First-principles data

According to r²SCAN, O vacancy near the amorphous Y₂O₃/amorphous SiO₂ interface (2.7 Å from interface 1 in a-Y₂O₃, coordinated by 4 Y) (remark: one site in one model; a metastable level in HSE06; the glass itself may hold the carrier; the defect moves or rebonds away from this site; a nearby site is lower; a lower state of another sort isn't counted; a lower structure may be missing; the same calculation in HSE06 missed its lab check) has a (+2/+1) charge transition level above the VBM of amorphous Y₂O₃ of 3.65 eV.